First-principles data

Calculations on an Ar interstitial defect (Ar_i) in ordered Mg0.5Zn0.5O [Pmc2_1] (ordered alloy) with r²SCAN (remark: the guest may have taken a host atom's site) yield a nearest-neighbour Ar–Mg distance, charge state +2 of 2.58 Å.
With DD-RSH-CAM, we obtain for interstitial Ar in MgZn7Se8 [F-43m] (an ordered alloy) a nearest-neighbour Ar–Mg distance, charge state 0 of 2.48 Å.